Q: What does r2SCAN on HSE06 geometries give for a substitutional B impurity at the Mg site complexed with an O monovacancy in MgO (charge 0, spin 1/2, about Cs symmetry, nucleus: Mg with 5 O at 2.05 to 2.13 Å and 1 B at 2.48 Å, 2.48 Å from the atom with the most spin, mean of 2 alike) (remark: the isotropic part lacks core polarization)?
A: The A$_{iso}$(²⁵Mg) is -8.71 MHz and the ²⁵Mg axial hyperfine parameter b (A∥ = a + 2b) is -0.98 MHz.

Task: estimate the PBEsol on HSE06 geometries result for a substitutional N impurity at the O site complexed with an In monovacancy in bixbyite In$_{2}$O$_{3}$ (charge +1, spin 1/2, on the In site with 6 O at a mean 2.19 Å, about C1 symmetry, nucleus: In with 6 O at 2.15 to 2.33 Å, 3.49 Å from the atom with the most spin) (remark: this charge is never the stable one; the isotropic part lacks core polarization).
Answer: A$_{iso}$(¹¹⁵In) 58.5 MHz and axial hyperfine parameter b for indium-115 (with A∥ = a + 2b) 2.03 MHz

Q: What does DFT-r2SCAN give for a Ga atom (bonded to 4 O; 3.36 Å from the defect) at an O vacancy with one H 2.5 Å away (charge -1; as H on metal; the missing O was bonded to 1 In and 2 Zn; the metals nearest to the vacant site are Zn at 1.2 Å, In at 1.9 Å, Zn at 2.8 Å, Ga at 3.1 Å and Ga at 3.4 Å) in amorphous InGaZnO4 of low density (5.24 g/cm³) (remark: not checked against measurements; a learned potential made the glass; metals trap two of the electrons, and in HSE06 such forms are almost never as stable as charge +1; without the cell's charged background, about 0.2 eV higher per unit of positive charge; with the core hole its sign may differ)?
A: The initial-state chemical shift of the Ga 1s binding energy from its mean in the defect-free film is -0.15 eV and the initial-state Ga 1s core-level binding energy shift relative to the same atom in the defect-free structure is 0.20 eV.

Q: What does DFT-PBEsol give for bcc Mo Σ5 (210)[001] symmetrical tilt grain boundary with Br impurity (one solute atom per 0.89 nm²) (remark: the same calculation in r2SCAN missed its lab check)?
A: The minimum segregation energy over all sites, relative to a substitutional site in bulk Mo (negative if bound) is -1.69 eV.